First-principles data

| Formula | Space group | Method | SOC-corrected cohesive energy [eV atom⁻¹] |
|---|---|---|---|
| K2PtO3 | P63/mcm | DFT-r2SCAN | 3.81 |
| La2MgHfO6 | R-3, #148 | DFT-r2SCAN | 6.86 |